Computed values

SrBrCl [F-43m]
functional: RPA@r2SCAN
excess enthalpy over a mechanical mixture of Fm-3m SrCl$_2$ and Fm-3m SrBr$_2$: 14.22 meV per atom